amorphous SiO₂ film surface with an areal OH density of 4.1/nm², reaction O-H* + RuO4 → O-RuO3(OH)* at a full inhibitor layer of CF3COOH (bound by CF3COOH + OH* → C2O2F3* + H2O; 3.4 per nm²), less one molecule per cell,, at a gas pressure of 10 Pa, in a 1.45 nm² simulation cell by transition-state theory on optB88-vdW//r2SCAN+rVV10 (remark: not checked against measurements; one patch of a glass that a learned potential made; the product can fall back, so it assumes a further step that takes 1 s; the slab has a lower form; with estimated vibrations) => log10 of the net turnover frequency in s⁻¹ at 150 °C, neglecting competing reactions -19.8, log10 of the net turnover frequency in s⁻¹ at 250 °C, neglecting competing reactions -18.4, log10 of the net turnover frequency in s⁻¹ at 350 °C, neglecting competing reactions -17.3
clean Ru(0001) surface, band of the rock of CH3 bonded to C (2 modes per cell) at the reacting site before the step Et* + H* → C2H6 (earlier: C2H6 dissociates at a bond to H), slab model with a cell area of 1.0 nm² by r2SCAN+rVV10 (remark: such values missed their lab check in r2SCAN+rVV10) => intensity-weighted mean harmonic frequency 1000 1/cm, ν̃_harm with H replaced by ²H 761 1/cm